Calculated properties

The reaction O-AlMe2* + O3 → O-AlMe(CH2-OOOH)* (oxidant's insertion; following O-H* + AlMe3 → O-AlMe2* + CH4; the grafted Al is bonded to one O and one OH of the surface) on hydroxylated alpha-Al2O3 (0001) surface with 15.3 bridging OH groups per square nanometre (lateral cell area of 1.37 nm²) was studied in HSE06-D3(BJ)//r²SCAN+rVV10 (remark: not checked against measurements; a higher saddle may lie on the way; an electron probably moves on adsorption; its electronic state is in doubt; one determinant describes ozone poorly; the surface has already gained unpaired spins), where its activation barrier relative to the adsorbed state equals 0.92 eV and its overall energy barrier (largest rise from any state to a later one) equals 0.92 eV.
Within BEEF-vdW on rescaled rev-vdW-DF2 geometries, the (112) slab of tetragonal WSi2 with one Ag atom substituted at the W site 1.2 Å below its Si-terminated surface (relaxed Ag position: off-site) (remark: the same calculation in rev-vdW-DF2 missed its lab check on pure metals) is found to have an Ag-for-W substitution energy vs. solid silver and tungsten of 2.39 eV and a segregation energy E_seg with respect to the same type of site at a depth of 5.1 Å (negative if this site is favoured) of -1.05 eV.